DFT results

At the PBEsol on HSE06 geometries level, P_{N} in beta-Si3N4 (#176) (charge -1, spin 1/2, on the N site with 3 Si at a mean 1.74 Å, about C1 symmetry, nucleus: N with 3 Si at 1.70 to 1.75 Å, 1.75 Å from the atom with the most spin) (remark: this charge is never the stable one) shows an isotropic ¹⁴N hfcc of 73.8 MHz, a ¹⁴N dipolar HFCC A_dip (A∥ = A_iso + 2A_dip) of 3.16 MHz and a Voronoi spin population of the atom of 0.089 electrons.